Computed values

compound  symmetry  method  result
monoclinic Fe2Ni6Pt  C2/m, No. 12  r2SCAN meta-GGA  ⟨V_Bader⟩(Fe) 10.1 Å^3; ⟨V_Bader⟩(Ni) 11.0 Å^3; ⟨V_Bader⟩(Pt) 17.0 Å^3
monoclinic Cr(Se2O5)(HSeO3)  P21/c, No. 14  r2SCAN+U  ⟨V_Bader⟩(Cr) 7.7 Å^3; ⟨V_Bader⟩(H) 1.4 Å^3; ⟨V_Bader⟩(Se) 15.9 Å^3; ⟨V_Bader⟩(O) 15.0 Å^3
monoclinic CrAm2TaO6  C2/m, No. 12  r2SCAN+U  ⟨V_Bader⟩(Cr) 7.5 Å^3; ⟨V_Bader⟩(Am) 18.4 Å^3; ⟨V_Bader⟩(Ta) 9.0 Å^3; ⟨V_Bader⟩(O) 11.5 Å^3
tetragonal Ca2Cu6P5  I4/mmm, No. 139  r2SCAN meta-GGA  ⟨V_Bader⟩(Ca) 12.6 Å^3; ⟨V_Bader⟩(Cu) 12.5 Å^3; ⟨V_Bader⟩(P) 18.9 Å^3
orthorhombic Cs5Nb2S4Br9  Immm, No. 71  r2SCAN+rVV10  ⟨V_Bader⟩(Cs) 38.3 Å^3; ⟨V_Bader⟩(Nb) 12.5 Å^3; ⟨V_Bader⟩(S) 25.1 Å^3; ⟨V_Bader⟩(Br) 38.6 Å^3
orthorhombic Sc6Fe2Rh  Immm, No. 71  r2SCAN meta-GGA  ⟨V_Bader⟩(Sc) 14.6 Å^3; ⟨V_Bader⟩(Fe) 25.6 Å^3; ⟨V_Bader⟩(Rh) 36.5 Å^3
tetragonal Tl4CdI6  P4/mnc, No. 128  r2SCAN+rVV10  ⟨V_Bader⟩(Tl) 30.9 Å^3; ⟨V_Bader⟩(Cd) 18.8 Å^3; ⟨V_Bader⟩(I) 43.3 Å^3
Ca2Pd2Hg  Immm  r2SCAN meta-GGA  ⟨V_Bader⟩(Ca) 14.5 Å^3; ⟨V_Bader⟩(Pd) 27.3 Å^3; ⟨V_Bader⟩(Hg) 29.0 Å^3
tetragonal Ir2SnSi2  I4/mmm, No. 139  r2SCAN meta-GGA  ⟨V_Bader⟩(Ir) 23.9 Å^3; ⟨V_Bader⟩(Sn) 19.4 Å^3; ⟨V_Bader⟩(Si) 7.3 Å^3
orthorhombic Sc2InPuO8  Cmmm, No. 65  r2SCAN+U  ⟨V_Bader⟩(Sc) 8.6 Å^3; ⟨V_Bader⟩(In) 11.9 Å^3; ⟨V_Bader⟩(Pu) 12.9 Å^3; ⟨V_Bader⟩(O) 13.9 Å^3
orthorhombic Co2OF3  Cmcm, No. 63  r2SCAN+U  ⟨V_Bader⟩(Co) 8.5 Å^3; ⟨V_Bader⟩(O) 12.8 Å^3; ⟨V_Bader⟩(F) 12.2 Å^3
hexagonal Hf6MnTe2  P-62m, No. 189  r2SCAN meta-GGA  ⟨V_Bader⟩(Hf) 18.0 Å^3; ⟨V_Bader⟩(Mn) 20.2 Å^3; ⟨V_Bader⟩(Te) 28.9 Å^3
monoclinic LaNi3CuAl  P2/m, No. 10  r2SCAN meta-GGA  ⟨V_Bader⟩(La) 20.1 Å^3; ⟨V_Bader⟩(Ni) 15.4 Å^3; ⟨V_Bader⟩(Cu) 15.6 Å^3; ⟨V_Bader⟩(Al) 8.5 Å^3
NiSe2O5  C2/c  r2SCAN+U  ⟨V_Bader⟩(Ni) 9.1 Å^3; ⟨V_Bader⟩(Se) 14.2 Å^3; ⟨V_Bader⟩(O) 13.4 Å^3
orthorhombic C10H4BrFO3  P212121, No. 19  r2SCAN+rVV10  ⟨V_Bader⟩(C) 8.9 Å^3; ⟨V_Bader⟩(H) 5.9 Å^3; ⟨V_Bader⟩(O) 16.3 Å^3; ⟨V_Bader⟩(Br) 36.5 Å^3; ⟨V_Bader⟩(F) 15.5 Å^3
trigonal NaTl3(SeO4)2  P-3m1, No. 164  r2SCAN meta-GGA  ⟨V_Bader⟩(Na) 8.7 Å^3; ⟨V_Bader⟩(Tl) 27.8 Å^3; ⟨V_Bader⟩(Se) 8.1 Å^3; ⟨V_Bader⟩(O) 16.3 Å^3
cubic Fe3Sn  Pm-3m, No. 221  r2SCAN meta-GGA  ⟨V_Bader⟩(Fe) 12.7 Å^3; ⟨V_Bader⟩(Sn) 17.9 Å^3
Ti6Sn2C  P-3m1  r2SCAN meta-GGA  ⟨V_Bader⟩(Ti) 12.9 Å^3; ⟨V_Bader⟩(Sn) 28.9 Å^3; ⟨V_Bader⟩(C) 13.1 Å^3
orthorhombic ScMn2Al10  Cmcm, No. 63  r2SCAN meta-GGA  ⟨V_Bader⟩(Sc) 12.4 Å^3; ⟨V_Bader⟩(Mn) 23.6 Å^3; ⟨V_Bader⟩(Al) 14.4 Å^3
orthorhombic CaPdGa2Ge  Imm2, No. 44  r2SCAN meta-GGA  ⟨V_Bader⟩(Ca) 14.1 Å^3; ⟨V_Bader⟩(Pd) 21.6 Å^3; ⟨V_Bader⟩(Ga) 18.1 Å^3; ⟨V_Bader⟩(Ge) 22.2 Å^3
orthorhombic LiYbAs  Pnma, No. 62  r2SCAN meta-GGA  ⟨V_Bader⟩(Li) 3.5 Å^3; ⟨V_Bader⟩(Yb) 18.0 Å^3; ⟨V_Bader⟩(As) 38.0 Å^3
tetragonal ScNi12Sn3  P4/mmm, No. 123  r2SCAN meta-GGA  ⟨V_Bader⟩(Sc) 9.3 Å^3; ⟨V_Bader⟩(Ni) 12.2 Å^3; ⟨V_Bader⟩(Sn) 14.7 Å^3
ScAlO3  P21/m  r2SCAN meta-GGA  ⟨V_Bader⟩(Sc) 8.7 Å^3; ⟨V_Bader⟩(Al) 3.4 Å^3; ⟨V_Bader⟩(O) 15.7 Å^3
monoclinic La2Y3In4  P21/c, No. 14  r2SCAN meta-GGA  ⟨V_Bader⟩(La) 27.4 Å^3; ⟨V_Bader⟩(Y) 19.3 Å^3; ⟨V_Bader⟩(In) 41.0 Å^3